compound; symmetry; method; bulk modulus [GPa]
intermetallic LaYAuZn; P4mm, tetragonal; hybrid DFT (HSE06); 63
intermetallic Ti4Fe; I4/m, tetragonal; DFT (PBEsol); 139